Within r²SCAN+rVV10, polar orthorhombic (Pca21) Hf0.5Zr0.5O2 with Ca on 3.12% of the cation sites and compensating vacancies on 1.56% of the O sites ((001) film at +1% biaxial strain, one quasi-random Zr16Hf15CaO63 cell) is found to have a ⟨Z*⟩ of Ca of 2.53 e, a ⟨Z*⟩ of Hf of 5.22 e, a ⟨Z*⟩ of Zr of 5.30 e and a ⟨Z*⟩ of O of -2.63 e. Within r²SCAN+rVV10, calcium-doped HfO₂, monoclinic P21/c polymorph, 3.12% cation-site substitution, 1.56% of O sites vacant as compensation (film constrained in plane to the (001) net of the polar phase, biaxially strained by -2%, own lowest-energy orientation, alloy modeled by one Hf₃₁CaO₆₃ SQS) is found to have a ⟨Z*⟩ of Ca of 2.58 e, a ⟨Z*⟩ of Hf of 5.12 e and a ⟨Z*⟩ of O of -2.56 e. polar orthorhombic (Pca21) ZrO₂ with Ca on 6.25% of the cation sites and compensating vacancies on 3.12% of the O sites (stress-free, Zr₃₀Ca₂O₆₂ SQS supercell, one configuration) was studied in r²SCAN+rVV10 (remark: the polar phase is strongly distorted), where its ⟨Z*⟩ of Ca equals 2.52 e, its ⟨Z*⟩ of Zr equals 5.35 e and its ⟨Z*⟩ of O equals -2.67 e. Within r²SCAN+rVV10, tetragonal P42/nmc ZrO₂ with Ca substituting 3.12% of the cation sites and charge-compensating vacancies on 1.56% of the O sites (film constrained in plane to the (111) net of the polar phase, biaxially strained by -1%, own lowest-energy orientation, alloy modeled by one Zr₃₁CaO₆₃ SQS) is found to have a ⟨Z*⟩ of Ca of 2.54 e, a ⟨Z*⟩ of Zr of 5.42 e and a ⟨Z*⟩ of O of -2.71 e. Within r²SCAN+rVV10, polar orthorhombic (Pca21) Hf₀.₅Zr₀.₅O₂ with Ca on 6.25% of the cation sites and compensating vacancies on 3.12% of the O sites ((001)-oriented film at +2% biaxial strain, single Hf₁₅Zr₁₅Ca₂O₆₂ special quasirandom structure) is found to have a ⟨Z*⟩ of Ca of 2.52 e, a ⟨Z*⟩ of Hf of 5.18 e, a ⟨Z*⟩ of Zr of 5.26 e and a ⟨Z*⟩ of O of -2.61 e. Within r²SCAN+rVV10, Ca-Hf co-doped wurtzite Al₀.₇₅Sc₀.₂₅N with 8.33% Ca and 8.33% Hf on the cation sites (stress-free, Al₂₈Sc₁₂Hf₄Ca₄N₄₈ SQS supercell, one configuration) is found to have a (Z*_11 + Z*_22)/2 of Ca, mean, with axis 3 along c of 2.16 e, an average Born effective charge of Ca along the c axis of 2.23 e, a (Z*_11 + Z*_22)/2 of N, mean, with axis 3 along c of -2.78 e and an average Born effective charge of N along the c axis of -2.97 e. Within r²SCAN+rVV10, polar orthorhombic (Pca21) Hf₀.₅Zr₀.₅O₂ with Ca on 6.25% of the cation sites and compensating vacancies on 3.12% of the O sites (stress-free, Hf₁₅Zr₁₅Ca₂O₆₂ SQS supercell, one configuration) is found to have a ⟨Z*⟩ of Ca of 2.54 e, a ⟨Z*⟩ of Hf of 5.18 e, a ⟨Z*⟩ of Zr of 5.27 e and a ⟨Z*⟩ of O of -2.61 e.